- HgNaF3 in R3c, (11-20)-oriented surface, 8.8 Å thick film: HSE06 electron affinity 4.36 eV
- GaCuDy2 in P4/mmm: PBEsol (remark: not the ground state) volume 21.0 Å³/atom
- GaSc2YN4 in Pm, substitutional Ti impurity at the Sc site (TiSc) (site 2 of 2), site fraction 1/8: PET-OMat-S (machine-learned potential) substitution energy 0.30 eV
- Cu2YBaGe2 in P-3m1: r2SCAN density of states within about 0.4 eV of the Fermi level 0.415 states/eV per atom
- BiGaTe2 in R-3m: HSE12+SOC theoretical widest gap near the Fermi level 0.458 eV, theoretical gap between filled and empty levels 0.458 eV
- Pt6AuCu5 in Immm: GAM theoretical band gap 0.00 eV
- AlZnLa in Imm2, neutral La vacancy (VLa) (site 1 of 2), vs. pure elements, 24 atoms/cell: PET-MAD-S 1.6 (machine-learned potential) formation energy 2.74 eV
- Au2SrSiSe4 in I222: GW (G0W0@PBEsol) theoretical smallest direct gap 2.356 eV
- Pd4Sc5Si6 in Immm: HSE06 density of states within about 0.4 eV of the Fermi level 0.214 states/eV per atom
- Sc4Au3Sn in R-3m, Ge substituting for Sn, 1 in 4: LDA density of states within about 0.4 eV of the Fermi level 0.850 states/eV per atom
- Co2Ti3ZrGe2 in Pm: PET-OMat-S (machine-learned potential) bulk modulus 140 GPa
- Nb2Al2SrBaO10 in C2: HSE06 formation energy -3.09 eV/atom
- AgAu2PdCa4 in R-3m, (11-20)-oriented surface, 5.0 Å thick film: r2SCAN mean distance to the nearest neighbour 2.876 Å, distance between the film's outermost nuclei 2.912 Å, shortest distance between two atoms 2.823 Å
- SnAlZr10Sb4 in I422: r²SCAN+SOC formation energy -0.77 eV/atom
- LaMnAl11 in P-1, Hg substituting for Al (next to 10 Al), 1 in 22: r2SCAN substitution energy 0.63 eV
- In2Ag2Se3Te in C2, substitutional Ga impurity at the In site (GaIn), site fraction 1/8: LDA (remark: doubtful: it includes the strain energy of another functional's geometry) substitution energy -0.06 eV
- Nb8TaTi2 in C2/m, (001)-oriented surface, 12.3 Å thick film: PBEsol surface energy 2.47 J/m2
- GaRuMnTa in F-43m, (110)-oriented surface, 8.5 Å thick film: HSE06 magnetic moment 0.50 μB/atom
- ZnCuPtTa in F-43m, substitutional Ni impurity at the Pt site (NiPt), site fraction 1/8: LDA density of states within about 0.4 eV of the Fermi level 0.407 states/eV per atom
- BaCuP2O7 in P-1, Lu substituting for Ba, 1 in 4: vdW-DF (remark: doubtful) net spin moment of the cell 0.394 μB, largest spin moment on one atom 0.556 μB
- PtCoIr2 in R3m: HSE06 density of states within about 0.2 eV of the Fermi level 0.512 states/eV per atom, spin polarisation near the Fermi level -3.39 %, largest spin moment on one atom 2.264 μB
- AlAu2Ba6 in Fmmm, (100)-oriented surface, 5.7 Å thick film: HSE06 (remark: doubtful: it includes the strain energy of another functional's geometry) surface energy 0.35 J/m2
- TlZnCl3 in C2/m, (001) surface, 14.6 Å film: HSE06 (remark: doubtful: the cell may not be fully relaxed) ionization potential 7.83 eV
- In4AuPdSr2 in Amm2: r2SCAN lattice constant a 7.865 Å, lattice constant b 4.573 Å, lattice constant c 11.24 Å